DFT results

[HSE06 hybrid DFT] BaHfTi2O7 (barium hafnium titanium oxide) (Imma, #74), 8 GPa: calculated Eg^dir = 4.184 eV
[PBE+D3(BJ)] WMoS4 (P-6m2), -1.5% biaxial strain in the (0001) plane: calculated Eg^dir = 1.729 eV [observed: unstrained Mo0.5W0.5S2 (alloy, P63/mmc): smallest direct gap = 1.86 eV (300 K, A exciton transition energy, exciton binding not added)]